Computed values

Al6 Ga2 Sr1 in #123, substitutional silicon on the aluminum site (Si_{Al}) (site 2 of 3), sublattice concentration 1/24 | HSE06 (remark: doubtful) | substitutional energy: 0.73 eV
Ca1 In9 Y2 in #123, substitutional silver on the indium site (Ag_{In}) (site 1 of 4), sublattice concentration 1/18 | r²SCAN+SOC | substitutional energy: 0.21 eV
rock-salt PbSe in Fm-3m, Hf substituting for Pb, 1 in 16 | LDA (remark: doubtful) | substitutional energy: -0.61 eV
Mo1 S3 Se1 V1 in #25, substitutional bismuth on the sulfur site (Bi_{S}) (site 2 of 3), sublattice concentration 1/12 | SevenNet-l3i5 (machine-learned potential) (remark: doubtful: it includes the strain energy of another functional's geometry) | substitutional energy: 1.66 eV
Ru4 Sc3 V1 in #123, substitutional magnesium on the scandium site (Mg_{Sc}) (14-fold site), sublattice concentration 1/12 | mBEEF (remark: doubtful: it includes the strain energy of another functional's geometry) | substitutional energy: 1.22 eV
S4 Se4 Ta1 W3 in #8, substitutional arsenic on the selenium site (As_{Se}) (site 4 of 4), sublattice concentration 1/8 | r²SCAN+D3(BJ)-ATM+SOC (remark: doubtful: it includes the strain energy of another functional's geometry) | substitutional energy: 1.79 eV
Cu2O in Pn-3m, Na substituting for Cu, 1 in 16 | r2SCAN | substitutional energy: -1.30 eV
In2PbCl2Br2 in P-1, Sn substituting for Pb, 1 in 5 | rVV10 | substitutional energy: 0.33 eV